Task: estimate the r2SCAN+D3(BJ)-ATM result for rhombohedral Y3Sc3Al2N8 (space group R3m).
Answer: harmonic mean of the directional hole effective masses 0.449 m₀

Q: What does hybrid DFT (HSE06) give for Na2MoF6 (space group P-31m)?
A: The magnetic moment per atom is 0.22 μB/atom.

Q: What does EAM (force field) give for L12 TiPd3 (-1.2% uniaxial strain along [111])?
A: The strain energy per atom is 1.045 meV per atom and the stress along the uniaxial loading direction (positive for tension) is -1.786 GPa.

Task: estimate the PET-OMat-S+D3(BJ) (machine-learned potential) result for Bi3SbSTe5 (space group R3m).
Answer: Voigt–Reuss–Hill shear modulus 16.20 GPa, aggregate Young's modulus Y (VRH) 41.92 GPa, c11 61.51 GPa, c12 20.87 GPa, c13 25.33 GPa and c33 42.31 GPa

Task: estimate the hybrid DFT (HSE06) result for IrCo2GeSi2 (space group Amm2) (remark: doubtful: it relaxed to a cell whose proportions differ from the given one's by over 8%).
Answer: theoretical bandgap energy 0.00 eV

Q: What does DFT (PBEsol) give for tetragonal ordered Ta0.5Nb0.5Rh3 (space group P4/mmm)?
A: The E_f is -0.58 eV per atom.

Task: estimate the HSEsol result for NiAl2 (space group Fm-3m).
Answer: theoretical bandgap energy 0.00 eV

Task: estimate the DD-r2SCANH result for tetragonal CsNa2SbSe4 (space group I-42m) (-0.8% uniaxial strain along [100]).
Answer: theoretical bandgap energy 3.44 eV

Q: What does DD-r2SCANH give for trigonal Ba3As2S8 (space group P-3m1)?
A: The E_onset (α = 10 μm⁻¹) is 4.327 eV, the reflectance at 589 nm is 15.25 %, the n at 589 nm is 2.282, the 589 nm extinction coefficient is 0.000, the n at 193 nm is 2.909 and the 193 nm extinction coefficient is 1.018.

Task: estimate the DFT (PBEsol) result for orthorhombic HfZr3Mo2Si4 (space group Amm2) (+1% biaxial strain in the (001) plane).
Answer: mean density of states in a window of roughly ±0.2 eV centred on EF 0.363 states/eV per atom, strain energy per atom 3.524 meV per atom and average in-plane normal stress (+ tensile, − compressive) 3.288 GPa

Q: What does DFT (r2SCAN) give for Rb2O8IBr (space group I-4m2)?
A: The conduction-band effective mass is 0.74 m₀.

Q: What does hybrid DFT (HSE06) give for WRh2Co (space group Cmcm)?
A: The mean density of states in a window of roughly ±0.2 eV centred on EF is 0.449 states/eV per atom.